{"formula": "CdMnCl4", "case": "sheet, +2.4% biaxial strain in its plane", "xc": "PW91", "largest spin moment on one atom [μB]": 4.672, "energy relative to the unstrained cell [meV/atom]": 5.988, "mean in-plane stress, positive in tension [N/m]": 0.910}
{"formula": "Mo₃ReS₆Se₂", "sg": "P3m1, No. 156", "xc": "r2SCAN meta-GGA", "largest spin moment on one atom [μB]": 0.760}
{"formula": "MnSe", "sg": "P6₃/mmc, No. 194", "case": "uniaxial [0001] strain of +1%, laterally clamped", "xc": "GGA-PBEsol", "largest spin moment on one atom [μB]": 3.877, "energy relative to the unstrained cell [meV/atom]": 0.567, "uniaxial stress, positive in tension [GPa]": 1.213}
{"formula": "Lu₂Fe₂₁B₆", "sg": "Fm3̄m, No. 225", "xc": "GGA-PBE", "largest spin moment on one atom [μB]": 2.570}
{"formula": "Na₄HgCrO₅", "sg": "Cmcm, No. 63", "xc": "PBE+U", "largest spin moment on one atom [μB]": 2.090}
{"formula": "YVSe2Te2", "sg": "P-6m2", "xc": "HSE06 hybrid DFT", "largest spin moment on one atom [μB]": 2.150}
{"formula": "HfMnIr2B2", "sg": "P-62m", "xc": "GGA-PBE", "largest spin moment on one atom [μB]": 2.070}
{"formula": "BaCrO2", "sg": "P4/mmm", "case": "-2% biaxial strain in the (001) plane", "xc": "GGA-PBE", "largest spin moment on one atom [μB]": 2.653, "energy relative to the unstrained cell [meV/atom]": 9.361, "mean in-plane stress, positive in tension [GPa]": -4.181}